Calculated properties

| Compound | Symmetry | Method | Result |
|---|---|---|---|
| Cu$_{2}$FI | Pmc2$_{1}$ | HSEsol | calculated minimum direct band gap 2.435 eV |
| Mg$_{3}$Cd$_{3}$SeTe$_{5}$ | Cm | DFT (PBEsol) | D$_{calc}$ 4.797 g cm⁻³; average distance from each atom to its closest neighbor 2.730 Å; cell parameter a 23.39 Å; lattice parameter b 4.523 Å; c-axis lattice parameter 7.818 Å; cell angle beta (conventional cell) 109.4 deg |
| ordered Hf$_{1.5}$Zr$_{0.5}$N | Amm2 | DFT-LDA | calculated band gap E$_{g}$ 0.00 eV |
| CuBa$_{2}$S$_{3}$ | P$\bar{6}$ | DFT (PBE) | formation energy -1.10 eV per atom |